| crystal | space group | functional | remark | result |
|---|---|---|---|---|
| ScInN2 | #59 | r²SCAN | doubtful | directional harmonic mean hole mass ⟨1/mh*⟩⁻¹ 0.595 m₀ |
| Au2Ga2Se3S | #8 | r²SCAN+D3(BJ) | - | directional harmonic mean hole mass ⟨1/mh*⟩⁻¹ 0.505 m₀; maximum zone-centre phonon frequency ω_max of the modelled cell 351.4 cm^-1; energy of mixing ΔE_mix (reference states: AuGaSe2 and AuGaS2, both in space group I-42m) 1.853 meV per atom |